{"formula": "Sc-Ru-Au compound Sc8Ru2Au", "sg": "Imm2, #44", "xc": "r²SCAN", "volume-normalised absorption cross-section of a small spherical particle in water over 400–700 nm [μm²/μm³]": 13, "volume-normalised absorption cross-section of a small spherical particle in water over 700–1350 nm [μm²/μm³]": 4.1}
{"formula": "LaPtP (lanthanum platinum phosphide)", "sg": "P63/mmc, #194", "xc": "r²SCAN", "volume-normalised absorption cross-section of a small spherical particle in water over 400–700 nm [μm²/μm³]": 12, "volume-normalised absorption cross-section of a small spherical particle in water over 700–1350 nm [μm²/μm³]": 4.5}
{"formula": "Ce-Mg compound CeMg3", "sg": "Fm-3m, #225", "xc": "r²SCAN", "volume-normalised absorption cross-section of a small spherical particle in water over 400–700 nm [μm²/μm³]": 20, "volume-normalised absorption cross-section of a small spherical particle in water over 700–1350 nm [μm²/μm³]": 5.1}
{"formula": "Ta-Ru compound Ta4Ru", "sg": "I4/m, #87", "xc": "r²SCAN", "volume-normalised absorption cross-section of a small spherical particle in water over 400–700 nm [μm²/μm³]": 12, "volume-normalised absorption cross-section of a small spherical particle in water over 700–1350 nm [μm²/μm³]": 4.0}
{"formula": "Ca-In-Sn compound CaInSn", "sg": "P21/c, #14", "xc": "r²SCAN", "volume-normalised absorption cross-section of a small spherical particle in water over 400–700 nm [μm²/μm³]": 10, "volume-normalised absorption cross-section of a small spherical particle in water over 700–1350 nm [μm²/μm³]": 2.6}
{"formula": "Ti3PtC (titanium platinum carbide)", "sg": "Imma, #74", "xc": "r²SCAN", "volume-normalised absorption cross-section of a small spherical particle in water over 400–700 nm [μm²/μm³]": 12, "volume-normalised absorption cross-section of a small spherical particle in water over 700–1350 nm [μm²/μm³]": 5.0}
{"formula": "Ti-Mo compound TiMo3", "sg": "Immm, #71", "xc": "r²SCAN", "volume-normalised absorption cross-section of a small spherical particle in water over 400–700 nm [μm²/μm³]": 10, "volume-normalised absorption cross-section of a small spherical particle in water over 700–1350 nm [μm²/μm³]": 3.2}
{"formula": "YAu2Sb (yttrium gold antimonide)", "sg": "I4/mmm, #139", "xc": "r²SCAN", "volume-normalised absorption cross-section of a small spherical particle in water over 400–700 nm [μm²/μm³]": 16, "volume-normalised absorption cross-section of a small spherical particle in water over 700–1350 nm [μm²/μm³]": 5.0}
{"formula": "Mg-In-Sn compound Mg12InSn3", "sg": "P4/mmm, #123", "xc": "r²SCAN", "volume-normalised absorption cross-section of a small spherical particle in water over 400–700 nm [μm²/μm³]": 7.8, "volume-normalised absorption cross-section of a small spherical particle in water over 700–1350 nm [μm²/μm³]": 3.8}
{"formula": "Zr-Pt-Au-In compound ZrPtAuIn", "sg": "F-43m, #216", "xc": "r²SCAN", "volume-normalised absorption cross-section of a small spherical particle in water over 400–700 nm [μm²/μm³]": 17, "volume-normalised absorption cross-section of a small spherical particle in water over 700–1350 nm [μm²/μm³]": 5.7}
{"formula": "Y-Pd-Ga compound YPd2Ga", "sg": "R-3m, #166", "xc": "r²SCAN", "volume-normalised absorption cross-section of a small spherical particle in water over 400–700 nm [μm²/μm³]": 29, "volume-normalised absorption cross-section of a small spherical particle in water over 700–1350 nm [μm²/μm³]": 5.1}
{"formula": "Ta-Ni-Pd compound TaNi2Pd", "sg": "I4/mmm, #139", "xc": "r²SCAN", "volume-normalised absorption cross-section of a small spherical particle in water over 400–700 nm [μm²/μm³]": 7.1, "volume-normalised absorption cross-section of a small spherical particle in water over 700–1350 nm [μm²/μm³]": 3.0}
{"formula": "NaCl-type TbS", "xc": "r²SCAN", "volume-normalised absorption cross-section of a small spherical particle in water over 400–700 nm [μm²/μm³]": 69, "volume-normalised absorption cross-section of a small spherical particle in water over 700–1350 nm [μm²/μm³]": 1.7}
{"formula": "ScNbGe (scandium niobium germanide)", "sg": "P4/nmm, #129", "xc": "r²SCAN", "volume-normalised absorption cross-section of a small spherical particle in water over 400–700 nm [μm²/μm³]": 12, "volume-normalised absorption cross-section of a small spherical particle in water over 700–1350 nm [μm²/μm³]": 4.6}
{"formula": "Sr-Pd-Au compound Sr3Pd2Au3", "sg": "Cmcm, #63", "xc": "r²SCAN", "volume-normalised absorption cross-section of a small spherical particle in water over 400–700 nm [μm²/μm³]": 25, "volume-normalised absorption cross-section of a small spherical particle in water over 700–1350 nm [μm²/μm³]": 9.6}
{"formula": "CaMn3Ga4O12", "sg": "Im-3", "xc": "r2SCAN+U", "volume-normalised absorption cross-section of a small spherical particle in water over 400–700 nm [μm²/μm³]": 1.2, "volume-normalised absorption cross-section of a small spherical particle in water over 700–1350 nm [μm²/μm³]": 4.3}
{"formula": "Ca3YZr2As6 (calcium yttrium zirconium arsenide)", "sg": "C2/m, #12", "xc": "r²SCAN", "volume-normalised absorption cross-section of a small spherical particle in water over 400–700 nm [μm²/μm³]": 18, "volume-normalised absorption cross-section of a small spherical particle in water over 700–1350 nm [μm²/μm³]": 6.0}
{"formula": "Y4Se3 (yttrium selenide)", "sg": "R-3m, #166", "xc": "r2SCAN+rVV10", "volume-normalised absorption cross-section of a small spherical particle in water over 400–700 nm [μm²/μm³]": 43, "volume-normalised absorption cross-section of a small spherical particle in water over 700–1350 nm [μm²/μm³]": 5.5}
{"formula": "Zr-Sn compound Zr3Sn2", "sg": "P4/mbm, #127", "xc": "r²SCAN", "volume-normalised absorption cross-section of a small spherical particle in water over 400–700 nm [μm²/μm³]": 15, "volume-normalised absorption cross-section of a small spherical particle in water over 700–1350 nm [μm²/μm³]": 6.2}
{"formula": "Ba-In-Ga-Sn compound Ba2In3Ga4Sn", "sg": "P-4m2, #115", "xc": "r²SCAN", "volume-normalised absorption cross-section of a small spherical particle in water over 400–700 nm [μm²/μm³]": 12, "volume-normalised absorption cross-section of a small spherical particle in water over 700–1350 nm [μm²/μm³]": 4.3}
{"formula": "Ni-Zn-Ga compound NiZnGa", "sg": "Pmmm, #47", "xc": "r²SCAN", "volume-normalised absorption cross-section of a small spherical particle in water over 400–700 nm [μm²/μm³]": 21, "volume-normalised absorption cross-section of a small spherical particle in water over 700–1350 nm [μm²/μm³]": 7.1}
{"formula": "Sr-La-Rh compound SrLa2Rh2", "sg": "C2/m, #12", "xc": "r²SCAN", "volume-normalised absorption cross-section of a small spherical particle in water over 400–700 nm [μm²/μm³]": 16, "volume-normalised absorption cross-section of a small spherical particle in water over 700–1350 nm [μm²/μm³]": 6.2}
{"formula": "Y-Pd-Au-Ga compound Y2PdAuGa4", "sg": "Amm2, #38", "xc": "r²SCAN", "volume-normalised absorption cross-section of a small spherical particle in water over 400–700 nm [μm²/μm³]": 14, "volume-normalised absorption cross-section of a small spherical particle in water over 700–1350 nm [μm²/μm³]": 4.5}
{"formula": "Th3Au2Si4 (thorium gold silicide)", "sg": "C2/m, #12", "xc": "r²SCAN", "volume-normalised absorption cross-section of a small spherical particle in water over 400–700 nm [μm²/μm³]": 16, "volume-normalised absorption cross-section of a small spherical particle in water over 700–1350 nm [μm²/μm³]": 4.8}
{"formula": "Hf4AlGeN2", "sg": "P-6m2", "xc": "r²SCAN", "volume-normalised absorption cross-section of a small spherical particle in water over 400–700 nm [μm²/μm³]": 14, "volume-normalised absorption cross-section of a small spherical particle in water over 700–1350 nm [μm²/μm³]": 5.7}
{"formula": "Sc-Os-Cd compound Sc4OsCd3", "sg": "P4/mmm, #123", "xc": "r²SCAN", "volume-normalised absorption cross-section of a small spherical particle in water over 400–700 nm [μm²/μm³]": 16, "volume-normalised absorption cross-section of a small spherical particle in water over 700–1350 nm [μm²/μm³]": 8.2}
{"formula": "Sc-Rh-Pt compound Sc2RhPt", "sg": "Fm-3m, #225", "xc": "r²SCAN", "volume-normalised absorption cross-section of a small spherical particle in water over 400–700 nm [μm²/μm³]": 26, "volume-normalised absorption cross-section of a small spherical particle in water over 700–1350 nm [μm²/μm³]": 6.2}
{"formula": "Ba2Cu3AuSb4 (barium copper gold antimonide)", "sg": "P-4m2, #115", "xc": "r²SCAN", "volume-normalised absorption cross-section of a small spherical particle in water over 400–700 nm [μm²/μm³]": 14, "volume-normalised absorption cross-section of a small spherical particle in water over 700–1350 nm [μm²/μm³]": 10}
{"formula": "Zr8Pd3Zn", "sg": "P4/mmm", "xc": "r²SCAN", "volume-normalised absorption cross-section of a small spherical particle in water over 400–700 nm [μm²/μm³]": 13, "volume-normalised absorption cross-section of a small spherical particle in water over 700–1350 nm [μm²/μm³]": 4.0}
{"formula": "Ba2Pd4SbAs3", "sg": "P-4m2, #115", "xc": "r²SCAN", "volume-normalised absorption cross-section of a small spherical particle in water over 400–700 nm [μm²/μm³]": 27, "volume-normalised absorption cross-section of a small spherical particle in water over 700–1350 nm [μm²/μm³]": 7.3}
{"formula": "Sr-Zn-Al compound Sr2ZnAl3", "sg": "Cm, #8", "xc": "r²SCAN", "volume-normalised absorption cross-section of a small spherical particle in water over 400–700 nm [μm²/μm³]": 12, "volume-normalised absorption cross-section of a small spherical particle in water over 700–1350 nm [μm²/μm³]": 4.6}
{"formula": "Ta-Sn compound TaSn", "sg": "P213, #198", "xc": "r²SCAN", "volume-normalised absorption cross-section of a small spherical particle in water over 400–700 nm [μm²/μm³]": 13, "volume-normalised absorption cross-section of a small spherical particle in water over 700–1350 nm [μm²/μm³]": 5.5}